Simulation summary

According to DFT (r2SCAN), Sm3Y3MoTe2 (samarium yttrium molybdenum telluride) in P-62m, no. 189 has a density ρ of 6.90 g/cm^3, a formation energy ΔEcp relative to the most competing phases of 53 meV per atom and a total density of states (TDOS) at EF of 1.01 per eV per atom.

At the hybrid DFT (HSE06) level, NaAuSe2 (sodium gold selenide) in C2/m, no. 12 shows a density ρ of 5.89 g/cm^3 and a formation energy ΔEcp relative to the most competing phases of 9 meV per atom.

According to DFT (r2SCAN), rutile PtO2 in P42/mnm (no spin) has a density ρ of 11.54 g/cm^3, an E_coh of 4.37 eV atom⁻¹ and a total density of states (TDOS) at EF of 0.27 per eV per atom. As measured, PtO2 (phase not stated) has a density of 10200 kg/m³ (298 K).

At the r2SCAN+U level, CsFeW2O8 (cesium iron tungsten oxide) in P-3m1, no. 164 shows a density ρ of 4.94 g/cm^3 and a formation energy ΔEcp relative to the most competing phases of 50 meV per atom.

At the DFT (r2SCAN) level, Y2Co5B4 (yttrium cobalt boride) in Fmmm, no. 69 shows a density ρ of 6.96 g/cm^3, a formation energy ΔEcp relative to the most competing phases of 24 meV per atom, an E_coh of 5.60 eV atom⁻¹ and a total density of states (TDOS) at EF of 0.29 per eV per atom.

According to DFT (r2SCAN), ZrMoF6 in Fm-3m has a density ρ of 3.53 g/cm^3, a formation energy ΔEcp relative to the most competing phases of 289 meV per atom, an E_coh of 5.18 eV atom⁻¹ and a total density of states (TDOS) at EF of 0.32 per eV per atom.

According to DFT (r2SCAN), CaFe2O4-type SrIn2O4 has a density ρ of 6.81 g/cm^3, a formation energy ΔEcp relative to the most competing phases of -65 meV per atom and an E_coh of 4.81 eV atom⁻¹.

According to DFT (r2SCAN), the Sc-Mn-Al compound ScMnAl in P4122, no. 91 has a density ρ of 4.03 g/cm^3, a formation energy ΔEcp relative to the most competing phases of -12 meV per atom, an E_coh of 4.02 eV atom⁻¹ and a total density of states (TDOS) at EF of 0.83 per eV per atom.